First-principles data

Within DFT-r2SCAN, a Zn atom (bonded to 4 O at 1.94 to 2.00 Å) in amorphous In-Zn mixed oxide with a molar In-to-Zn ratio of 1:3 (defect-free quenched configuration #3) (remark: such values missed their lab check; a learned potential made the glass) is found to have a ⁶⁷Zn NQCC (C_Q) of 17.0 MHz and a quadrupole asymmetry parameter η of 0.26. A Zn atom (bonded to 3 O; to 4 O without the defect; 2.52 Å from the defect) at an O vacancy (charge 0; the missing O was bonded to 1 Ga and 3 Zn; nearest metals Ga at 1.6 Å, Zn at 1.6 Å, Zn at 1.9 Å, Zn at 2.5 Å and Zn at 3.3 Å) in In-Ga-Zn oxide (amorphous, 1:3:6 metal atomic ratio) was studied in HSE06 on r2SCAN geometries (remark: such values missed their lab check; a learned potential made the glass), where its ⁶⁷Zn NQCC (C_Q) equals 49.5 MHz. Within LAK on r2SCAN geometries, a Zn atom (bonded to 4 O; 2.47 Å from the defect) at an O vacancy holding two H (charge +2; as one H on metal and a hydroxyl; the missing O was bonded to 2 In and 2 Zn; nearest metals Zn at 1.8 Å, In at 2.1 Å, In at 2.4 Å, Zn at 3.0 Å and Ga at 3.4 Å) in In-Ga-Zn oxide (amorphous, 1:1:2 metal atomic ratio) (remark: such values missed their lab check; a learned potential made the glass) is found to have a ⁶⁷Zn NQCC (C_Q) of -16.7 MHz. Within HSE06 on r2SCAN geometries, a Zn atom (bonded to 4 O at 1.91 to 2.17 Å) in InGaZnO4 in the amorphous state (defect-free quenched configuration #4) (remark: such values missed their lab check; a learned potential made the glass; the sign means little, as η is near 1) is found to have a ⁶⁷Zn NQCC (C_Q) of -19.8 MHz. A Zn atom (bonded to 5 O at 2.00 to 2.16 Å) in In-Ga-Zn oxide (amorphous, 2:1:3 metal atomic ratio) (defect-free quenched configuration #2) was studied in HSE06 on r2SCAN geometries (remark: such values missed their lab check; a learned potential made the glass), where its ⁶⁷Zn NQCC (C_Q) equals 18.8 MHz. A Zn atom (bonded to 4 O at 1.90 to 2.07 Å) in In-Ga-Zn oxide (amorphous, 3:1:2 metal atomic ratio) (defect-free quenched configuration #6) was studied in r2SCAN with semicore states (remark: such values missed their lab check; a learned potential made the glass), where its ⁶⁷Zn NQCC (C_Q) equals 19.0 MHz. A Zn atom (bonded to 3 O and 1 H; to 4 O without the defect; 1.67 Å from the defect) at an O vacancy holding one H (charge -1; as H on metal; the missing O was bonded to 1 Ga and 2 Zn; nearest metals Zn at 1.6 Å, Zn at 1.7 Å, Zn at 2.1 Å, Zn at 2.2 Å and Zn at 3.3 Å) in In-Ga-Zn oxide (amorphous, 1:1:4 metal atomic ratio) was studied in HSE06 on r2SCAN geometries (remark: such values missed their lab check; a learned potential made the glass; it may ionize in a larger cell; metals trap two of the electrons, and in HSE06 such forms are almost never as stable as charge +1; includes a lasting rearrangement of the glass), where its ⁶⁷Zn NQCC (C_Q) equals 42.1 MHz. A Zn atom (bonded to 4 O; 3.98 Å from the defect) at an O vacancy holding one H (charge +1; as H on metal; the missing O was bonded to 4 In; nearest metals In at 2.0 Å, In at 2.3 Å, In at 2.5 Å, In at 2.7 Å and In at 3.6 Å) in In-Ga-Zn oxide (amorphous, 2:1:1 metal atomic ratio) was studied in LAK on r2SCAN geometries (remark: such values missed their lab check; a learned potential made the glass), where its ⁶⁷Zn NQCC (C_Q) equals 18.6 MHz. Within r2SCAN with semicore states, a Zn atom (bonded to 4 O at 1.88 to 2.06 Å) in In-Ga-Zn oxide (amorphous, 2:2:1 metal atomic ratio) (defect-free quenched configuration #7) (remark: such values missed their lab check; a learned potential made the glass) is found to have a ⁶⁷Zn NQCC (C_Q) of 23.8 MHz. A Zn atom (bonded to 4 O; 3.86 Å from the defect) at an O vacancy holding one H (charge +1; as H on metal; the missing O was bonded to 1 In and 2 Ga; nearest metals Ga at 1.8 Å, In at 1.9 Å, Ga at 2.2 Å, Ga at 3.6 Å and Ga at 3.7 Å) in In-Ga-Zn oxide (amorphous, 1:2:1 metal atomic ratio) was studied in HSE06 on r2SCAN geometries (remark: such values missed their lab check; a learned potential made the glass; includes a lasting rearrangement of the glass), where its ⁶⁷Zn NQCC (C_Q) equals 37.1 MHz. A Zn atom (bonded to 4 O; to 5 O without the defect; 2.49 Å from the defect) at an O vacancy holding two H (charge 0; as two H on metals; the missing O was bonded to 3 Ga; nearest metals Ga at 1.6 Å, Ga at 2.2 Å, Ga at 3.1 Å, Zn at 3.2 Å and Ga at 3.3 Å) in amorphous Ga-Zn oxide (Ga:Zn = 2:1) was studied in LAK on r2SCAN geometries (remark: such values missed their lab check; a learned potential made the glass), where its ⁶⁷Zn NQCC (C_Q) equals -21.5 MHz. Within LAK on r2SCAN geometries, a Zn atom (bonded to 4 O; 2.67 Å from the defect) at interstitial H (charge +1; as a hydroxyl; nearest metals Zn at 2.3 Å, Zn at 2.4 Å, Zn at 2.5 Å, Zn at 2.7 Å and Zn at 2.7 Å) in amorphous Ga-Zn oxide (Ga:Zn = 1:5) (remark: such values missed their lab check; a learned potential made the glass; includes a lasting rearrangement of the glass; the sign means little, as η is near 1) is found to have a ⁶⁷Zn NQCC (C_Q) of 17.5 MHz.